Q: What does r2SCAN meta-GGA give for Ca3PbS4 (C2/m, #12)?
A: The ΔH_f is -2.00 eV/atom.

Q: What does r2SCAN meta-GGA give for Ta3C2 (P6_3mc, #186)?
A: The ΔH_f is -0.66 eV/atom.

Task: estimate the r²SCAN+rVV10 result for Tl3BiI6 (P2_1/c, #14).
Answer: ΔH_f -0.65 eV/atom

Q: What does r2SCAN meta-GGA give for Nb2Co2AlSb (I-42d)?
A: The ΔH_f is -0.39 eV/atom.

Q: What does r²SCAN+D4 give for Pr7O8Te2 (P-4m2)?
A: The ΔH_f is -3.21 eV/atom.

Task: estimate the r²SCAN+rVV10 result for Bi2Se (P-3m1).
Answer: ΔH_f -0.23 eV/atom

Q: What does r²SCAN+rVV10 give for ordered Ba1.5Sr0.5CuScO3Te (P4mm, #99)?
A: The ΔH_f is -2.65 eV/atom.

Task: estimate the r2SCAN meta-GGA result for disilicon trioxide (R-3c, #167).
Answer: ΔH_f -2.59 eV/atom

Q: What does r²SCAN+U+rVV10 give for titanium oxynitrate (Cmc2_1, #36)?
A: The ΔH_f is -1.13 eV/atom.

Task: estimate the r2SCAN meta-GGA result for Ni2Sb (P-3m1, #164).
Answer: ΔH_f -0.05 eV/atom

Q: What does rev-vdW-DF2 give for Sn3Br4F8 (P2_1/c, #14)?
A: The ΔH_f is -1.84 eV/atom.

Q: What does r²SCAN+rVV10 give for CsBa4Si5 (Cmcm)?
A: The ΔH_f is -0.44 eV/atom.

Task: estimate the r2SCAN meta-GGA result for sodium lanthanum titanate (Pmn2_1, #31).
Answer: ΔH_f -3.31 eV/atom

Q: What does r2SCAN meta-GGA give for LiCoV4O8 (R3m, #160)?
A: The ΔH_f is -2.41 eV/atom.

Task: estimate the r2SCAN meta-GGA result for Cs4SrHgF8 (P4/mbm, #127).
Answer: ΔH_f -2.92 eV/atom

Q: What does r2SCAN meta-GGA give for full-Heusler Ir2MnAl?
A: The ΔH_f is -0.75 eV/atom.

Task: estimate the HSEsol result for CuIn26As26I (R3m).
Answer: ΔH_f -0.32 eV/atom

Task: estimate the r2SCAN meta-GGA result for Ni3Te (Cmcm, #63).
Answer: ΔH_f 0.03 eV/atom

Q: What does r2SCAN meta-GGA give for Ag7V8O24 (Pm)?
A: The ΔH_f is -1.87 eV/atom.

Q: What does r2SCAN meta-GGA give for MoIr2 (Pnma, #62)?
A: The ΔH_f is -0.36 eV/atom.

Q: What does r2SCAN meta-GGA give for Pb3Mg2Nb4O18 (P21)?
A: The ΔH_f is -2.28 eV/atom.

Task: estimate the r²SCAN+rVV10 result for RbDy2CuS4 (Cmcm, #63).
Answer: ΔH_f -1.94 eV/atom

Q: What does r2SCAN meta-GGA give for Cd3SiAs2S2 (P-4m2, #115)?
A: The ΔH_f is -0.45 eV/atom.

Q: What does r²SCANh give for MgBeSn2P4 (I-4, #82)?
A: The ΔH_f is -0.34 eV/atom.